1. ordered Hf$_{0.75}$Ti$_{0.25}$Se$_{2}$ (space group P$\bar{3}$m1), As at the Se position (site 3 of 4), 1/24 substitution: rev-vdW-DF2 calculated electronic gap between occupied and empty levels 0.000 eV
2. RuIrCu (space group P4/nmm), (101) surface, 10.4 Å film: PBEsol WF 4.8 eV
3. RhNb (space group P4/mmm), (1 0 1) surface plane, slab thickness = 9.1 Å: HSE06 density of states within about 0.2 eV of the Fermi energy 0.650 states/eV per atom
4. MgHgS2 (space group Pmc21): SevenNet-0 (machine-learned potential) cell volume per atom 25 Å³/atom
5. NiTaHfSi$_{2}$ (space group C2/m), (0 1 0) surface plane, slab thickness = 7.6 Å: r²SCAN density of states within about 0.2 eV of the Fermi energy 0.603 states/eV per atom
6. BiTeO$_{4}$ (space group Cc), neutral Te-on-Bi antisite defect (8-fold site), 24-atom supercell: r²SCAN mean outward NN displacement Δr around the defect -0.039 Å, largest host-atom relaxation distance 0.273 Å
7. SnRhRuY (space group F$\bar{4}$3m), (1 1 0) surface plane, slab thickness = 9.2 Å: r²SCAN WF 3.8 eV
8. Ag$_{6}$GeSO$_{8}$ (space group I4$_{1}$/amd): PBEsol+D3(BJ) (remark: doubtful: it includes the strain energy of another functional's geometry) enthalpy of formation -0.7 eV/atom